When the band of the O-H stretch of hydrogen-bonded OH bonded to Si (the higher in wavenumber of 2 such; one mode per cell) at the reacting site before the step O-H* + SiMe3(OMe) → O-SiMe2(OMe)* + CH4 on amorphous SiO2 with a surface OH density of 4.1 nm⁻² (lateral cell size 1.5 nm²) is calculated with r2SCAN+rVV10 (remark: not checked against measurements; one small patch, and a learned potential made the glass), the infrared intensity per cell for polarization perpendicular to the surface is 0.3 km/mol.